## a-InZnO (In:Zn = 2:1), In atom (bonded to 5 O; 3.73 Å from the defect) at interstitial H (charge +1; as a hydroxyl; nearest metals Zn at 2.4 Å, Zn at 2.5 Å, In at 2.6 Å, Zn at 2.6 Å and Zn at 3.0 Å)
LAK on r2SCAN geometries results
remark: such values missed their lab check, which had only other elements; a learned potential made the glass
¹¹⁵In quadrupole coupling C_Q (eQV_zz/h): 290 MHz